First-principles data

| Compound | Symmetry | System | Theory | Remark | Formation energy [eV] |
|---|---|---|---|---|---|
| FeCoPtNi5 | P4/mmm, tetragonal | neutral Ni vacancy (next to 4 Fe and 8 Ni), 32-atom cell, from the pure elements | r²SCAN | doubtful: it includes the strain energy of another functional's geometry | 1.45 |
| In5GaP3As3 | Cm | neutral As vacancy (site 2 of 3), 36-atom cell, from the pure elements | HSE | doubtful: it includes the strain energy of another functional's geometry | 3.26 |
| ordered Hf0.5Zr0.5 | P-6m2, hexagonal | neutral Zr antisite on the Hf site, under +3% of biaxial strain in the (0001) plane, 36-atom cell, Hf-rich | GGA-PBEsol | - | -0.06 |
| Ba3InSe4Cl | I4/mcm, tetragonal | neutral In vacancy, 36-atom cell, from the pure elements | PET-OMat-S+D3(BJ) (machine-learned potential) | - | 3.39 |
| ordered Hf0.5Ti1.5P | I4mm, tetragonal | neutral Hf vacancy, 30-atom cell, from the pure elements | HSE | doubtful: it includes the strain energy of another functional's geometry | 4.03 |
| ordered Sr0.5Ca0.5IrSi | P4mm, tetragonal | neutral Si vacancy (site 1 of 2), 24-atom cell, from the pure elements | vdW-DF-cx | doubtful: it includes the strain energy of another functional's geometry | 3.24 |
| ordered In0.5Ga0.125Al0.375N | Pm, monoclinic | neutral interstitial Al, 32-atom cell, from the pure elements | TM | doubtful: it includes the strain energy of another functional's geometry | 3.16 |
| Ti3In | Fm-3m, cubic | neutral Ti vacancy (next to 8 Ti), 32-atom cell, Ti-rich | MACE-MPA-0 (machine-learned potential) | - | 0.89 |
| RhPd2Cu9 | P4/mmm, tetragonal | neutral Rh vacancy, 48-atom cell, from the pure elements | GGA-PBEsol | - | 1.10 |
| MgPt4PdSb | P4/mmm, tetragonal | neutral Sb antisite on the Pd site, 28-atom cell, from the pure elements | PET-MAD-S 1.6 (machine-learned potential) | - | 0.37 |
| ordered In0.375Ga0.625As | Pm, monoclinic | neutral In vacancy (site 1 of 3), 32-atom cell, from the pure elements | r2SCAN+rVV10 | doubtful | 3.40 |
| YB | Cmcm | neutral B vacancy, 36-atom cell, B-rich | r²SCAN | doubtful | 2.32 |
| Ag3AuS2 | C2/c, monoclinic | neutral interstitial O atom, 24-atom cell, from the pure elements | LAK | doubtful: it includes the strain energy of another functional's geometry | -0.13 |
| YCoSb2 | P4/nmm, tetragonal | neutral interstitial H atom, 32-atom cell, from the pure elements | PET-OMat-S (machine-learned potential) | - | 0.35 |
| YZnIn2 | P4/mmm, tetragonal | neutral In vacancy, 32-atom cell, from the pure elements | PET-MAD-S 1.6 (machine-learned potential) | - | 1.39 |
| Sb3Se4 | R-3m | neutral Sb vacancy (site 1 of 2), 49-atom cell, Se-rich | PET-OMat-S (machine-learned potential) | doubtful: it includes the strain energy of another functional's geometry | -1.60 |
| Rb2CrF6 | Fm-3m, cubic | neutral F vacancy, 36-atom cell, from the pure elements | optB88-vdW | doubtful: it includes the strain energy of another functional's geometry | 3.62 |
| Ga3N2As | P6_3mc, hexagonal | neutral Ga vacancy (next to 4 N), 48-atom cell, from the pure elements | GAM | doubtful | 1.76 |
| Fe3PtNi8 | P2/m | neutral Fe-on-Ni antisite (site 4 of 5), 24-atom cell, from the pure elements | GGA-PBEsol | - | 0.18 |
| Au14AgAl | P4/mmm, tetragonal | neutral Au vacancy (site 4 of 5), 32-atom cell, from the pure elements | vdW-DF2 | doubtful: it includes the strain energy of another functional's geometry | -0.98 |
| ordered LaPd2Ga0.5Al1.5 | C222, orthorhombic | neutral Pd vacancy (site 1 of 3), 30-atom cell, from the pure elements | r2SCAN+SOC | doubtful: it includes the strain energy of another functional's geometry | 1.79 |
| ZnIr2Sn2 | P-3m1, trigonal | neutral Ir antisite on the Zn site, 30-atom cell, from the pure elements | r²SCAN | - | 1.47 |
| ordered In0.625Al0.375As0.75Sb0.25 | P1, triclinic | neutral interstitial Sb, 32-atom cell, from the pure elements | HSE | doubtful: it includes the strain energy of another functional's geometry | 3.66 |
| Ga3AlP2As2 | Fmm2 | neutral As-on-P antisite, 32-atom cell, from the pure elements | optB88-vdW | doubtful: it includes the strain energy of another functional's geometry | 0.30 |